Simulation summary

TiMn2 (P63/mmc)
functional: DFT-PBE
density of states N(E) averaged over approximately EF ± 0.4 eV: 1.334 states/eV per atom

Al3V3N8 (P-6), +0.8% uniaxial strain along [1-100]
functional: DFT-PBEsol
remark: doubtful
density of states N(E) averaged over approximately EF ± 0.4 eV: 0.166 states/eV per atom

Ta3HfO8 (P-4m2), lattice parameters set to HfZr3O8 values
functional: DFT-PBEsol
remark: doubtful
density of states N(E) averaged over approximately EF ± 0.4 eV: 0.766 states/eV per atom

Tl2Pb2CuO6 (I4/mmm), at 2.5 GPa
functional: DFT-PBE
density of states N(E) averaged over approximately EF ± 0.4 eV: 0.104 states/eV per atom

Ga3N2Sb (P3m1)
functional: DFT (r2SCAN)
density of states N(E) averaged over approximately EF ± 0.4 eV: 0.169 states/eV per atom

TaSiC2 (P3m1), P3m1 configuration, 12% heteroatomic pairs
functional: DFT-PBEsol
remark: doubtful: the average over energy may be far from the value at the Fermi level itself, and can even change the other way
density of states N(E) averaged over approximately EF ± 0.4 eV: 0.224 states/eV per atom

Co2SiO4 (Fd-3m), (001) in-plane biaxial strain of +3%
functional: DFT (LDA)
remark: doubtful: the average over energy may be far from the value at the Fermi level itself, and can even change the other way
density of states N(E) averaged over approximately EF ± 0.4 eV: 0.598 states/eV per atom

TiSi5C5Sn (Pm)
functional: DFT-PBEsol
density of states N(E) averaged over approximately EF ± 0.4 eV: 0.243 states/eV per atom

Ni2Pt3Co (P2/m)
functional: DFT-PBE
density of states N(E) averaged over approximately EF ± 0.4 eV: 1.278 states/eV per atom
near-EF spin polarization: -44.62 %
maximum local spin moment: 1.922 μB

Ir6ScBaSi4 (P6/mmm)
functional: DFT (r2SCAN)
remark: doubtful
density of states N(E) averaged over approximately EF ± 0.4 eV: 0.317 states/eV per atom

ordered CuCdAs0.25P0.75 (P-43m)
functional: DFT-PBEsol
density of states N(E) averaged over approximately EF ± 0.4 eV: 0.106 states/eV per atom

WSe3 (P6/mmm)
functional: GFN1-xTB (tight binding)
density of states N(E) averaged over approximately EF ± 0.4 eV: 0.521 states/eV per atom
total energy with respect to the P4/ncc structure: 293.4 meV/atom

ordered ZrW0.5Mo1.5N3 (P3m1)
functional: DFT (r2SCAN)
density of states N(E) averaged over approximately EF ± 0.4 eV: 0.370 states/eV per atom

W3NbS3Se5 (Pm), (001) in-plane biaxial strain of +3.6%
functional: GFN1-xTB (tight binding)
density of states N(E) averaged over approximately EF ± 0.4 eV: 0.303 states/eV per atom
ΔE vs. the undeformed cell: 25.73 meV/atom
⟨σ∥⟩ (tension positive): 5.941 GPa

MoW2NbSe8 (Imm2), biaxially strained by +2.25% in the (010) plane, cell otherwise fixed
functional: optB88-vdW
remark: doubtful
density of states N(E) averaged over approximately EF ± 0.4 eV: 0.276 states/eV per atom

MoNb3O8 (Cmmm), (100) in-plane biaxial strain of -3%
functional: WC
density of states N(E) averaged over approximately EF ± 0.4 eV: 0.407 states/eV per atom
near-EF spin polarization: -0.49 %
maximum local spin moment: 1.296 μB

ordered Hf0.75Ti0.25Si2 (C222), (001) in-plane biaxial strain of +3%
functional: DFT-PBE
density of states N(E) averaged over approximately EF ± 0.4 eV: 0.359 states/eV per atom
ΔE vs. the undeformed cell: 28.14 meV/atom
⟨σ∥⟩ (tension positive): 8.957 GPa

AlV4S8 (F-43m), sheared by +3.38% between the [001] and [110] axes
functional: DFT-PBE
density of states N(E) averaged over approximately EF ± 0.4 eV: 0.407 states/eV per atom
near-EF spin polarization: -27.64 %
maximum local spin moment: 1.258 μB
ΔE vs. the undeformed cell: 3.298 meV/atom
τ: 1.759 GPa

NiTi7Si8 (Cm)
functional: DFT-PBE
density of states N(E) averaged over approximately EF ± 0.4 eV: 0.513 states/eV per atom

MnPd2 (Pnma)
functional: DFT (LDA)
density of states N(E) averaged over approximately EF ± 0.4 eV: 0.615 states/eV per atom
maximum local spin moment: 3.619 μB
measured: ordered moment = 4 μB (orthorhombic, powder, for Mn, sample with 32 at% Mn, neutron diffraction)

Co3NiSi8 (R-3m), -0.5% uniaxial strain along [11-20]
functional: DFT (LDA)
density of states N(E) averaged over approximately EF ± 0.4 eV: 0.281 states/eV per atom

Ni6ScAsP3 (P-6m2), uniaxial strain ∥ [0001]: -2.4%
functional: DFT-PBEsol
density of states N(E) averaged over approximately EF ± 0.4 eV: 0.566 states/eV per atom

In3La5 (P6_3/mcm)
functional: DFT (r2SCAN)
density of states N(E) averaged over approximately EF ± 0.4 eV: 1.224 states/eV per atom

CoLi8Se6 (P6_3cm)
functional: DFT-PBE
remark: not the ground state
density of states N(E) averaged over approximately EF ± 0.4 eV: 0.432 states/eV per atom
near-EF spin polarization: -0.10 %